First-principles data

r2SCAN gives Mg on Si's site next to P on Si's site in 4H-SiC [P63mc] (4H polytype, charge 0, C1 symmetry, atom: the defect's P, with 4 C as neighbours) an Einstein frequency along the stiffest axis (all other atoms fixed) of 562 cm⁻¹, an Einstein wavenumber along the intermediate principal axis (all other atoms fixed) of 506 cm⁻¹ and an Einstein-oscillator wavenumber ν̃_E for one atom vibrating along its axis of smallest force constant in an otherwise rigid lattice of 503 cm⁻¹.

r2SCAN gives the N(C)-V(C) complex in cubic C [No. 227] (charge -1, C3v symmetry, atom: the defect's N, with 3 C as neighbours) an Einstein frequency along the stiffest axis (all other atoms fixed) of 936 cm⁻¹, an Einstein wavenumber along the intermediate principal axis (all other atoms fixed) of 932 cm⁻¹ and an Einstein-oscillator wavenumber ν̃_E for one atom vibrating along its axis of smallest force constant in an otherwise rigid lattice of 678 cm⁻¹.